Computed values

Pb3Be3S2Se4 in P4mm, No. 99 by r2SCAN meta-GGA -> formation energy -0.4 eV per atom